DFT results

ωB97M-V/SMD//B3LYP-D4 with no outer waters predicts that aqueous [Cu(C2H6O7P2)(H2O)3] (square pyramidal, doublet, ligand bound by 2 phosphoryl O, protonated at alcohol O and phosphoryl O ×2; ligand, in any protonation state: 1-hydroxyethane-1,1-diphosphonate) has a Wiberg bond order from Cu to the ligand's phosphoryl O of 0.23, a Cu–Ow Wiberg bond index (min) of 0.07 and a largest Wiberg index between copper and any aqua ligand of 0.17.